PBEsol on HSE06 geometries run on diamond (carbon), boron–germanium complex (B_C–Ge_C), charge 0, spin 1/2, about C3v symmetry, nucleus: C with 4 C at 1.53 to 1.54 Å, 3.69 Å from the atom with the most spin, mean of 3 alike finished: carbon-13 contact hyperfine coupling = 7.05 MHz, dipolar part of the ¹³C hyperfine interaction, (A∥ − A_iso)/2 = 1.83 MHz, net spin within the atom's Voronoi cell = 0.013 electrons
PBEsol on HSE06 geometries run on 4H-silicon carbide, iridium interstitial defect (Ir_i), 4H polytype, charge +2, spin 1/2, about Cs symmetry, nucleus: C with 4 Si at 1.86 to 2.04 Å and 1 Ir at 2.22 Å, 2.22 Å from the atom with the most spin (remark: this charge is never the stable one; sensitive to the k-mesh) finished: carbon-13 contact hyperfine coupling = 23.7 MHz, dipolar part of the ¹³C hyperfine interaction, (A∥ − A_iso)/2 = 5.56 MHz, net spin within the atom's Voronoi cell = 0.062 electrons